Simulation summary

When the (Pt_Si + F_i) complex in Si (charge 0, spin 1/2, about Cs symmetry, nucleus: Si with 1 F at 1.85 Å, 1 Pt at 2.25 Å and 2 Si at 2.34 Å, 2.25 Å from the atom with the most spin) is calculated with DD-PBE0 on HSE06 geometries (remark: sensitive to the k-mesh), the net spin on the atom (in its Voronoi cell) is 0.022 electrons.